DFT results

CuInW$_{2}$O$_{8}$ (C2/c, #15)
functional: r²SCAN
density: 8.06 g/cm3
E$_{hull}$ (compound itself excluded from the hull): -8 meV/atom
cohesive energy (E$_{coh}$): 5.75 eV atom⁻¹

monoclinic aluminum orthoniobate
functional: a fit to the RPA's screening (on r2SCAN's bands)
range-separation parameter: 1.39 Å⁻¹

Sc$_{6}$RuTe$_{2}$ (Amm2, #38), no spin
functional: r²SCAN
formation energy: -0.79 eV atom⁻¹

LiGe$_{3}$AsTe$_{5}$ (R3m, #160)
functional: HSE06+D3
formation energy: -0.21 eV atom⁻¹

ordered BeTe$_{0.5}$Se$_{0.5}$ (I$\bar{4}$2d, #122)
functional: r2SCAN+rVV10
computed smallest valence-to-conduction band separation at the same k-point: 2.55 eV

SnGe2Si (I-42d), interstitial Al
functional: the study of a defect (r2SCAN, against HSE06's band edges)
defect formation energy (DFE) with E$_{F}$ at the center of the band gap, under defect-favoring growth conditions: 2.89 eV
midgap interstitial formation energy E$_{form}$ relative to the elemental phase: 2.89 eV

boron subphosphide (B$_{6}$P) (R$\bar{3}$m, #166)
functional: r2SCAN+rVV10
density: 2.61 g/cm3
E$_{hull}$ (compound itself excluded from the hull): -184 meV/atom
cohesive energy (E$_{coh}$): 6.23 eV atom⁻¹
lab value: density = 2.599 g/cm³ (boron carbide type, 300 K, pycnometric)

silver metagermanate (Ag$_{2}$GeO$_{3}$) (P2$_{1}$2$_{1}$2$_{1}$, #19), gap: HSE06, wavelength: 589, thickness: 500
functional: an independent-particle absorption spectrum (r2SCAN, shifted to HSE06's gap)
computed absorption onset offset E$_{onset}$ − E$_{g}$: 0.04 eV
refractive index n (λ = 589 nm): 2.27
birefringence (λ = 589 nm): 0.032

hexagonal manganese monoantimonide, (10$\bar{1}$0) face
functional: r²SCAN
specific surface energy: 0.77 J m⁻²

NbCoAs (Pnma, #62), H$_{i}$ defect
functional: r²SCAN
binding energy of an extra hydrogen atom to the host lattice: -0.68 eV
V(host + one H atom) − V(host): 2.6 Å^3
Δμ$_{tot}$ of the cell upon incorporation of a single H atom: -0.03 μ_B

K2U2O7 (P21/c)
functional: r²SCAN
shear elastic modulus: 36 GPa
E: 92 GPa

GaGe6Te8 (R-3), (11-23) surface
functional: r2SCAN+rVV10
remark: perhaps lowered by a distortion
specific surface energy: 0.26 J m⁻²

CuCd2GaS4 (I-4)
functional: DD-r2SCANH with spin-orbit coupling
smallest vertical gap relative to the band gap E$_{g}$, both from DD-r2SCANH: 0.00 eV

manganese germanium nitride (MnGeN$_{2}$) (Pna2$_{1}$, #33), Be$_{i}$ defect
functional: r²SCAN
V(host + one Be atom) − V(host): 12.0 Å^3
Δμ$_{tot}$ of the cell upon incorporation of a single Be atom: 0.00 μ_B

α-MnMoO4-type chromium(III) vanadate (C2/m, #12)
functional: r2SCAN+U+rVV10
formation energy: -2.34 eV atom⁻¹

MnTaNbO$_{6}$ (P2$_{1}$2$_{1}$2, #18), (1 3 1) face
functional: r²SCAN
specific surface energy: 1.14 J m⁻²

TiNiSi-type LaPtSn, (2 1 0) face
functional: r2SCAN+rVV10
specific surface energy: 1.17 J m⁻²

KNa2ErI6 (C2)
functional: HSE
remark: 4f levels left out
computed E$_{gap}$: 4.36 eV

Ag$_{2}$GaBSe$_{4}$ (I$\bar{4}$, #82)
functional: r2SCAN+rVV10
density: 5.88 g/cm3
E$_{hull}$ (compound itself excluded from the hull): 24 meV/atom
cohesive energy (E$_{coh}$): 3.63 eV atom⁻¹

Pb$_{5}$Bi$_{2}$Te$_{8}$ (P$\bar{3}$m1, #164)
functional: r2SCAN+rVV10
compression modulus: 38 GPa

Fe$_{6}$Co (R$\bar{3}$m, #166), (10$\bar{1}$7) face
functional: r²SCAN
specific surface energy: 2.58 J m⁻²

La$_{16}$Mo$_{7}$O$_{44}$(SO$_{4}$) (Cm, #8)
functional: HSE
magnetic moment per atom: 0.00 μB/atom

pyrochlore Lu2V2O7 (Fd-3m)
functional: HSE
formation energy: -3.12 eV atom⁻¹

Ba$_{7}$ZnW$_{8}$O$_{32}$ (I$\bar{4}$, #82), no spin
functional: B3LYP
computed E$_{gap}$: 5.87 eV